DFT results

| Formula | Symmetry | System | Functional | Remark | Result |
|---|---|---|---|---|---|
| rhombohedral barium bismuth oxide | - | +1.5% biaxial strain in the (11-20) plane | PET-MAD-S 1.6 (machine-learned potential) | doubtful: the cells may differ in a second way, such as a distortion that only some of them made, so their differences needn't come from the stated change | lowest optical phonon at the zone centre (negative if imaginary) 56.64 cm⁻¹ |
| Al3Ga2PSb4 | R3m | +4.5% shear strain between [0001] and [11-20] | DFT-PBEsol | - | lowest optical phonon at the zone centre (negative if imaginary) 34.76 cm⁻¹ |
| Ni2CuAl intermetallic | P4/mmm | - | SOGGA11 | - | lowest optical phonon at the zone centre (negative if imaginary) 158.4 cm⁻¹ |
| Mn4Al3Ge (manganese aluminum germanide) | P4/mmm | - | PET-OMat-S (machine-learned potential) | doubtful: it relaxed to a cell whose proportions differ from the given one's by over 8% | lowest optical phonon at the zone centre (negative if imaginary) 107.5 cm⁻¹ |
| BaCaAu2Bi2 intermetallic | P-3m1 | - | DFT (LDA) | - | lowest optical phonon at the zone centre (negative if imaginary) 22.14 cm⁻¹ |
| Ti3MoSi2 | Fmm2 | -1% uniaxial strain along [010] | DFT (r2SCAN) | - | lowest optical phonon at the zone centre (negative if imaginary) 167.9 cm⁻¹ |
| AlB2GaInN5 | Cm | -1.6% biaxial strain in the (001) plane | DFT (r2SCAN) | - | lowest optical phonon at the zone centre (negative if imaginary) 114.8 cm⁻¹; mean electronic relative permittivity 5.465; long-wavelength refractive index (mean over directions) 2.338 |
| Rb2NiBr5 (rubidium nickel bromide) | I4mm | on the lattice of Cs2NiBr5 | DFT-PBEsol | - | lowest optical phonon at the zone centre (negative if imaginary) 25.83 cm⁻¹ |
| NaCuSe (sodium copper selenide) | Cmcm | - | DFT-PBEsol | - | lowest optical phonon at the zone centre (negative if imaginary) 33.08 cm⁻¹; mean electronic relative permittivity 6.541; long-wavelength refractive index (mean over directions) 2.558 |
| Ba2Cr2F2OSe2 | I4/mmm | - | hybrid DFT (HSE06) | not the ground state | lowest optical phonon at the zone centre (negative if imaginary) 18.67 cm⁻¹ |
| LiFeO3 (lithium iron oxide) | R-3 | - | hybrid DFT (HSE06) | - | lowest optical phonon at the zone centre (negative if imaginary) 202.7 cm⁻¹ |
| MnRu2Sn | Fm-3m | - | hybrid DFT (HSE06) | not the ground state | lowest optical phonon at the zone centre (negative if imaginary) 147.6 cm⁻¹ |